{"compound": "CH3O* + SiCl* formation from SiClOCH3* on the (210) plane of HfSi with a terminating Si layer (unit cell edges b < c < a)", "method": "rev-vdW-DF2", "remark": "not checked against measurements", "reaction energy E_rxn, non-interacting separate adsorbates [eV]": -0.01}